First-principles data

Within GGA-PBEsol, Re substituting for Mo at the Σ3 (111)[1-10] symmetric tilt grain boundary in bcc Mo (one Re atom per 0.17 nm² of boundary, pulled along its normal at 0 K with the lateral lattice held, 30-site bicrystal 4.5 Å across at its narrowest with boundaries 14 Å apart, strain counted from the clean bicrystal's length, tension positive) (remark: not fully relaxed) is found to have a normal stress (at 18.75% strain) of 24.0 GPa, a normal stress (at 19.5% strain) of 24.2 GPa and a normal stress (at 21% strain) of 26.2 GPa.

Within r2SCAN meta-GGA, the Σ3 (111)[1-10] symmetric tilt grain boundary in fcc Cu (pulled along its normal at 0 K with the lateral lattice held, 12-site bicrystal 2.5 Å across at its narrowest with boundaries 12 Å apart, 450 eV cutoff, strain counted from the clean bicrystal's length, tension positive) is found to have a normal stress (at 18% strain) of 24.5 GPa and a normal stress (at 18.75% strain) of 24.7 GPa.

Within RPBE, interstitial C at the Σ3 (111)[1-10] symmetric tilt grain boundary in bcc W (one C atom per 0.17 nm² of boundary, pulled along its normal at 0 K with the lateral lattice held, 30-site bicrystal 4.5 Å across at its narrowest with boundaries 14 Å apart, strain counted from the clean bicrystal's length, tension positive) is found to have a normal stress (at 0% strain) of -2.8 GPa, a normal stress (at 3% strain) of 10.4 GPa, a normal stress (at 6% strain) of 20.5 GPa, a normal stress (at 9% strain) of 27.8 GPa and a normal stress (at 12% strain) of 32.8 GPa.